[r²SCAN+rVV10] bare Si(100), with buckled dimers (p(2×2)), etch step (*Si)2(*SiCl)SiCl → (*Si)2SiCl2 + *Si (Cl moving from its neighbour; once the site has reacted with 1 Cl2), 1.18 nm² cell (remark: this method missed its lab check on barriers): reaction barrier = 1.83 eV
[optB88-vdW//r²SCAN+rVV10] methylated amorphous SiO2 with 2.8 Si-CH3/nm² and 1.4 OH/nm² (model of SiOCH), reaction C4H12NSi* + H2 → C4H13NSi + H* at a full inhibitor layer of bis(dimethylamino)dimethylsilane (bound by SiMe2(NMe2)2 + H* → SiC4H12N* + C2H7N; 0.7 per nm²), 1.45 nm² of surface per supercell (remark: r2SCAN+rVV10 missed its lab check on layers' densities and losses; one patch of a glass that a learned potential made; the slab may have a lower form): activation energy from the adsorbed state = 2.56 eV, TS energy relative to separated reactants = 2.48 eV, adsorbed-product state energy with respect to the isolated reactants = 1.07 eV, reaction energy to the fully separated products, referenced to the separated reactants = 1.80 eV, desorption energy E_des of the gas-phase product = 0.73 eV